Simulation summary

Compound; Space group; Case; Functional; Result
GaNa₂BO₄; I-4; -; DFT (PBEsol); "elastic stiffness constant C13 85.18 GPa; elastic stiffness constant C33 101.9 GPa; elastic stiffness constant C44 76.86 GPa; polycrystalline Poisson's ratio ν (Hill average) 0.294; v_L (polycrystal) 6.725 km/s; transverse wave speed c_T in a polycrystalline solid 3.631 km/s"
BaGa2HfO6; R-3; -; r2SCAN meta-GGA; "elastic stiffness constant C13 44.79 GPa; elastic stiffness constant C33 171.1 GPa; elastic stiffness constant C44 25.05 GPa; polycrystalline Poisson's ratio ν (Hill average) 0.310; v_L (polycrystal) 5.364 km/s; transverse wave speed c_T in a polycrystalline solid 2.814 km/s"
B₂AsP; P-4m2; -; DFT (PBEsol); "elastic stiffness constant C13 77.09 GPa; elastic stiffness constant C33 309.4 GPa; elastic stiffness constant C44 165.4 GPa; polycrystalline Poisson's ratio ν (Hill average) 0.145; empirical Vickers hardness estimate 21.70 GPa; v_L (polycrystal) 9.068 km/s"
CrTiSiC3; P3m1; -; r2SCAN meta-GGA; "elastic stiffness constant C13 106.7 GPa; elastic stiffness constant C33 325.3 GPa; elastic stiffness constant C44 9.39 GPa; max. atomic spin moment m_s 1.857 μB; polycrystalline Poisson's ratio ν (Hill average) 0.390"
SrPbSSe; R3m; -; DFT-LDA; "elastic stiffness constant C13 44.39 GPa; elastic stiffness constant C33 86.18 GPa; elastic stiffness constant C44 48.48 GPa; polycrystalline Poisson's ratio ν (Hill average) 0.264; v_L (polycrystal) 4.031 km/s; transverse wave speed c_T in a polycrystalline solid 2.282 km/s"
PbGeSO6; P312; -; r2SCAN meta-GGA; "elastic stiffness constant C13 69.26 GPa; elastic stiffness constant C33 175.3 GPa; elastic stiffness constant C44 48.30 GPa; polycrystalline Poisson's ratio ν (Hill average) 0.297; v_L (polycrystal) 5.966 km/s; transverse wave speed c_T in a polycrystalline solid 3.204 km/s"
RuLiC₂O₆; R-3; -; DFT (PBEsol); "elastic stiffness constant C13 41.09 GPa; elastic stiffness constant C33 99.66 GPa; elastic stiffness constant C44 31.66 GPa; max. atomic spin moment m_s 0.669 μB; polycrystalline Poisson's ratio ν (Hill average) 0.265; v_L (polycrystal) 5.907 km/s"
RuMn₃Y₂Si₄; P-4m2; -; r2SCAN meta-GGA; "elastic stiffness constant C13 80.02 GPa; elastic stiffness constant C33 217.2 GPa; elastic stiffness constant C44 101.6 GPa; max. atomic spin moment m_s 3.078 μB; polycrystalline Poisson's ratio ν (Hill average) 0.234; v_L (polycrystal) 6.525 km/s"
TaTe₂ (tantalum ditelluride); R3m; at 6 GPa; r2SCAN+D3(BJ); "elastic stiffness constant C13 34.60 GPa; elastic stiffness constant C33 127.7 GPa; elastic stiffness constant C44 33.69 GPa; polycrystalline Poisson's ratio ν (Hill average) 0.259"
SnCo₂Mg; P4/mmm; -; DFT (PBEsol); "elastic stiffness constant C13 120.4 GPa; elastic stiffness constant C33 187.1 GPa; elastic stiffness constant C44 99.43 GPa; polycrystalline Poisson's ratio ν (Hill average) 0.277; v_L (polycrystal) 5.563 km/s; transverse wave speed c_T in a polycrystalline solid 3.092 km/s"
Al₄Au₃AgO₈; R-3m; -; HSE06 hybrid DFT; "elastic stiffness constant C13 88.21 GPa; elastic stiffness constant C33 522.4 GPa; elastic stiffness constant C44 33.94 GPa; polycrystalline Poisson's ratio ν (Hill average) 0.317; v_L (polycrystal) 5.756 km/s; transverse wave speed c_T in a polycrystalline solid 2.982 km/s"
wurtzite magnesium telluride; -; -; r2SCAN meta-GGA; "elastic stiffness constant C13 25.41 GPa; elastic stiffness constant C33 62.63 GPa; elastic stiffness constant C44 11.78 GPa; polycrystalline Poisson's ratio ν (Hill average) 0.341; v_L (polycrystal) 3.863 km/s; transverse wave speed c_T in a polycrystalline solid 1.898 km/s"
CdLiBN₂; I-4m2; -; AM05+U; "elastic stiffness constant C13 67.50 GPa; elastic stiffness constant C33 146.7 GPa; elastic stiffness constant C44 10.27 GPa; polycrystalline Poisson's ratio ν (Hill average) 0.385; v_L (polycrystal) 5.445 km/s; transverse wave speed c_T in a polycrystalline solid 2.356 km/s"
BeRbSb; P6₃/mmc; -; PBEsol+D3; "elastic stiffness constant C13 7.02 GPa; elastic stiffness constant C33 50.71 GPa; elastic stiffness constant C44 14.63 GPa; polycrystalline Poisson's ratio ν (Hill average) 0.207; v_L (polycrystal) 3.892 km/s; transverse wave speed c_T in a polycrystalline solid 2.365 km/s"
GaB₂NP₂; P3m1; -; SOGGA; "elastic stiffness constant C13 58.44 GPa; elastic stiffness constant C33 409.7 GPa; elastic stiffness constant C44 106.4 GPa; polycrystalline Poisson's ratio ν (Hill average) 0.193; empirical Vickers hardness estimate 19.86 GPa; v_L (polycrystal) 9.306 km/s"
LiBrI₆; R-3m; -; DFT (PBEsol); "elastic stiffness constant C13 13.78 GPa; elastic stiffness constant C33 19.05 GPa; elastic stiffness constant C44 14.83 GPa; polycrystalline Poisson's ratio ν (Hill average) 0.342; v_L (polycrystal) 2.404 km/s; transverse wave speed c_T in a polycrystalline solid 1.179 km/s"